isolated slab with 6 metal-atom layers built from bulk ferroelectric Pca21 ZrO₂ in the (001) orientation, polar axis c, 1×2 cell, with 2 × (OH⁻ added on the positive face and H⁺ added on the negative face) per 53 Å² cell / r2SCAN+rVV10 (remark: not checked against measurements; rough, as the bare film leaves this phase) / ΔE_rxn per pair of charges added to the faces (clean-slab reference, H₂O consumed, exothermic if negative): -1.313 eV
isolated slab with 6 metal-atom layers built from bulk ferroelectric Pca21 Hf₀.₅Zr₀.₅O₂ in the (100) orientation, polar axis c, Hf and Zr in alternate planes, with 1 × (O replaced by NH) on each face per 26 Å² cell / one-shot HSE06 on r2SCAN+rVV10 orbitals and geometries (remark: not checked against measurements; the bare film is only metastable) / E_sub per O replaced by NH (referenced to the clean slab, NH₃ consumed, H₂O formed, negative if favored): 1.022 eV
a free-standing (101) film of 6 cation layers cut from polar orthorhombic (Pca21) HfO2, polar axis c, with 1 × (OH⁻ added on the positive face and H⁺ added on the negative face) per 36 Å² cell / LDA on r2SCAN+rVV10 geometries (remark: not checked against measurements; the bare film is only metastable) / ΔE_rxn per pair of charges added to the faces (clean-slab reference, H₂O consumed, exothermic if negative): -3.542 eV
a free-standing (001) film of 6 cation layers cut from θ (C2/m) Al2O3, indexed on a 11.8 × 2.9 × 5.6 Å cell, 2×1 cell, with 5 H2O taken up on each face per 34 Å² cell / r2SCAN on r2SCAN+rVV10 geometries (remark: the same calculation in r2SCAN+rVV10 missed its lab check) / integral adsorption energy per H₂O, starting from the uncovered film (negative for exothermic uptake): -1.368 eV
(0001)-cut slab of B4 (wurtzite, P63mc) AlN with 6 cationic layers and vacuum on both sides, 2×2 cell, with 4 × (NH2⁻ added on the positive face and H⁺ added on the negative face) per 33 Å² cell / r2SCAN+rVV10 (remark: not checked against measurements; unsure, as the film's gap is nearly or fully closed in r2SCAN+rVV10; includes the effect of the field from its faces' net charge; the bare film is only metastable) / ΔE_rxn per pair of charges added to the faces (clean-slab reference, NH₃ consumed, exothermic if negative): -3.139 eV